{"compound": "tetragonal VGeSb", "space_group": "P4/nmm", "method": "r²SCAN", "main component Vzz of the EFG tensor at V [×10²¹ V/m²]": -4.09, "electric field gradient asymmetry η at the vanadium nucleus": 0.00, "unsigned quadrupole coupling constant (QCC) of V [MHz]": 5.14, "highest nuclear quadrupole resonance frequency of vanadium [MHz]": 1.10, "main component Vzz of the EFG tensor at Ge [×10²¹ V/m²]": -10.7, "electric field gradient asymmetry η at the germanium nucleus": 0.00}
{"compound": "triclinic CaAg3Cl6", "space_group": "P-1", "method": "r2SCAN+rVV10", "effective hole mass 17° away from the [10−1] direction [mₑ]": 4.0, "effective hole mass 14° away from the [111] direction [mₑ]": 7.0, "hole effective mass at 24° from the normal to the ac plane [mₑ]": 28}
{"compound": "tetragonal Ti6FeRu", "space_group": "I4/mmm", "method": "r²SCAN", "Ti-3d N(EF) per eV per Ti atom": 1.03, "Fe-3d N(EF) per eV per Fe atom": 0.45, "Ru-4d N(EF) per eV per Ru atom": 0.25}
{"compound": "Ba3CrTa2O9", "space_group": "C2/m", "method": "r2SCAN+U", "unsigned quadrupole coupling constant (QCC) of Ta [MHz]": 287, "highest nuclear quadrupole resonance frequency of tantalum [MHz]": 61.5}
{"compound": "orthorhombic ScCu5Au6", "space_group": "Cmmm", "method": "r²SCAN", "⟨V_Bader⟩(Sc) [Å3]": 9.7, "⟨V_Bader⟩(Cu) [Å3]": 11.6, "⟨V_Bader⟩(Au) [Å3]": 19.3}
{"compound": "triclinic C18H18BNO", "space_group": "P-1", "method": "r2SCAN+rVV10 shifted to the HSE06 gap", "n(589 nm) at 32° from the b axis": 1.75, "refractive index at 589 nm in a direction 16° from the a axis": 1.81, "589 nm refractive index for polarization 15° off the c-axis": 2.01}
{"compound": "La2YNi2", "space_group": "Cmmm", "method": "r²SCAN", "remark": "metallic, and in good metals electrons carry most of the heat", "electronic thermal conductivity κe at 300 K estimated using the Wiedemann-Franz law [W/(m K)]": 12, "Pugh ratio (K/G)": 3.74, "longitudinal sound velocity [km/s]": 3.36, "S-wave velocity VS [km/s]": 1.49, "Debye-averaged speed of sound [km/s]": 1.68, "θD [K]": 171, "minimum lattice thermal conductivity [W/(m K)]": 0.41}
{"compound": "hexagonal LaNiIr", "space_group": "P-6m2", "method": "r²SCAN", "hyperbolic bandwidth [eV]": 0.00, "⟨ε2^inter⟩ (800–2500 nm)": 32}
{"compound": "cubic La3Pd4Al4", "space_group": "I-43m", "method": "r²SCAN", "La-5d N(EF) per eV per La atom": 1.73, "La-4f N(EF) per eV per La atom": 0.16, "Pd-4d N(EF) per eV per Pd atom": 0.30, "Al-3p N(EF) per eV per Al atom": 0.89}
{"compound": "cubic Cu3ZrSe4", "space_group": "P-43m", "method": "r²SCAN", "atomic volume [Å^3/atom]": 23.2}
{"compound": "FeNb3S6", "space_group": "P6322", "method": "r²SCAN", "main component Vzz of the EFG tensor at Fe [×10²¹ V/m²]": 11.1, "electric field gradient asymmetry η at the iron nucleus": 0.34, "main component Vzz of the EFG tensor at S [×10²¹ V/m²]": 3.30, "electric field gradient asymmetry η at the sulfur nucleus": 0.44, "unsigned quadrupole coupling constant (QCC) of S [MHz]": 5.54, "highest nuclear quadrupole resonance frequency of sulfur [MHz]": 2.86}
{"compound": "Cs2MgPd3F12", "space_group": "R-3m", "method": "r²SCAN", "heat of formation [eV per atom]": -2.26}